Simulation summary

At the PBEsol level, PtNiSi (#216) shows an E_f of -0.63 eV per atom.

According to LDA, a sheet of WRe2S3Se3 (remark: doubtful: it includes the strain energy of another functional's geometry) has an E_f of -0.46 eV per atom.

According to PET-OMat-S (machine-learned potential), Al3GaSbAs3 (#160) has an E_f of -0.34 eV per atom.

At the MACE-MPA-0 (machine-learned potential) level, LuSc2N3 (#164) shows an E_f of -1.94 eV per atom.

According to PET-OMat-S (machine-learned potential), GeC3 (#44) has an E_f of 0.64 eV per atom.

According to PET-OMAD-S+D3(BJ) (machine-learned potential), a sheet of SnGeSSe3 (#8) (1 layer) has an E_f of -0.18 eV per atom.

At the SCAN level, In5AlGa2Te8 (C2) (remark: doubtful: it includes the strain energy of another functional's geometry) shows an E_f of -0.27 eV per atom.

At the PBE level, W3VS8 (#25) (remark: doubtful: it includes the strain energy of another functional's geometry) shows an E_f of -0.88 eV per atom.